crystal & space group & system & functional & remark & result \\
\hline
CoCu & Pm3̄m, no. 221 & - & HSE06 hybrid DFT & - & density of states within about 0.2 eV of the Fermi level 0.408 states/eV per atom; spin polarisation near the Fermi level -43.24 %; largest spin moment on one atom 2.182 μB \\
Cd₅Sn₃ & P4/mmm, no. 123 & - & WC & - & density of states within about 0.2 eV of the Fermi level 0.417 states/eV per atom \\
WN & I41md & - & HISS+SOC & - & density of states within about 0.2 eV of the Fermi level 0.287 states/eV per atom; mean Fermi velocity 7.115 10⁵ m/s \\
ScTi₂N₃ & P3̄m1, no. 164 & - & AM05 & - & density of states within about 0.2 eV of the Fermi level 0.328 states/eV per atom \\
rock-salt CdO & - & +2% biaxial strain in the (110) plane, other dimensions held & DFT (PBEsol) & - & density of states within about 0.2 eV of the Fermi level 0.260 states/eV per atom; mean Fermi velocity 2.217 10⁵ m/s; energy relative to the unstrained cell 9.450 meV/atom; mean in-plane stress, positive in tension 5.812 GPa \\
Pb₂Se₃ & R3̄c, no. 167 & -1% biaxial strain in the (0001) plane & vdW-DF & - & density of states within about 0.2 eV of the Fermi level 0.887 states/eV per atom \\
Pt₅Li & P4/mmm, no. 123 & - & LDA (VWN) & - & density of states within about 0.2 eV of the Fermi level 1.386 states/eV per atom \\
Sc₂InO & R3̄m, no. 166 & - & GAM & - & density of states within about 0.2 eV of the Fermi level 0.366 states/eV per atom; mean Fermi velocity 4.236 10⁵ m/s \\
anti-NiAs-type RhB & - & - & WC & - & density of states within about 0.2 eV of the Fermi level 0.131 states/eV per atom \\
W₂Ru₅Ir & Amm2, no. 38 & - & r2SCAN+rVV10 & - & density of states within about 0.2 eV of the Fermi level 0.804 states/eV per atom \\
Gd₂CuO₄ & I4/mmm, no. 139 & - & DFT (PBEsol) & - & density of states within about 0.2 eV of the Fermi level 0.111 states/eV per atom; spin polarisation near the Fermi level 11.45 %; largest spin moment on one atom 6.772 μB \\
HoTeH & P6̄m2, no. 187 & - & DFT-LDA & not the ground state & density of states within about 0.2 eV of the Fermi level 5.298 states/eV per atom; mean Fermi velocity 0.272 10⁵ m/s; spin polarisation near the Fermi level -97.66 %; largest spin moment on one atom 3.739 μB \\
TiCoSi & P6̄2m, no. 189 & -4.5% biaxial strain in the (10-10) plane & DFT-LDA & - & density of states within about 0.2 eV of the Fermi level 0.827 states/eV per atom \\
Ru₂Co₃Ag₃ & Pmm2, no. 25 & - & HSE06 hybrid DFT & - & density of states within about 0.2 eV of the Fermi level 0.315 states/eV per atom; spin polarisation near the Fermi level -33.99 %; largest spin moment on one atom 2.311 μB \\
HfTa₂S₂Se₄ & P3m1, no. 156 & +3% biaxial strain in the (0001) plane & TASK & - & density of states within about 0.2 eV of the Fermi level 0.560 states/eV per atom \\
PbCd₂SnS₄ & Pmmm, no. 47 & - & mBEEF & - & density of states within about 0.2 eV of the Fermi level 0.132 states/eV per atom \\
Hf₅IrIn₄ & P4/mmm, no. 123 & - & SCAN & - & density of states within about 0.2 eV of the Fermi level 0.633 states/eV per atom \\
InGa₃N₃As & R3m, no. 160 & - & SCAN & doubtful & density of states within about 0.2 eV of the Fermi level 0.149 states/eV per atom \\
WAs2 & C2/m & +1.2% biaxial strain in the (100) plane & DFT (PBEsol) & - & density of states within about 0.2 eV of the Fermi level 0.379 states/eV per atom; energy relative to the unstrained cell 4.041 meV/atom; mean in-plane stress, positive in tension 3.285 GPa \\
Ni₂CoCuIn₂ & P3m1, no. 156 & -3% biaxial strain in the (0001) plane & DFT (PBEsol) & - & density of states within about 0.2 eV of the Fermi level 0.650 states/eV per atom; spin polarisation near the Fermi level -7.90 %; largest spin moment on one atom 0.541 μB; energy relative to the unstrained cell 26.80 meV/atom; mean in-plane stress, positive in tension -10.29 GPa \\
Ti₅Ir₄Al & P4/mmm, no. 123 & - & DFT (PBEsol) & - & density of states within about 0.2 eV of the Fermi level 1.099 states/eV per atom; elastic constant C11 134.5 GPa; elastic constant C12 301.1 GPa; elastic constant C13 170.3 GPa; elastic constant C33 283.9 GPa; elastic constant C44 80.72 GPa \\
NbMoB₂ & Amm2, no. 38 & - & OFR2 & - & density of states within about 0.2 eV of the Fermi level 0.391 states/eV per atom; mean Fermi velocity 5.485 10⁵ m/s \\
Sn2Cd3S2Se3 & R3m & - & DFT (PBEsol) & - & density of states within about 0.2 eV of the Fermi level 0.086 states/eV per atom \\
Ti2AlC MAX phase & P63/mmc & -1% uniaxial strain along [1-100] & DFT-LDA & - & density of states within about 0.2 eV of the Fermi level 0.333 states/eV per atom; energy relative to the unstrained cell 1.327 meV/atom; uniaxial stress, positive in tension -3.173 GPa \\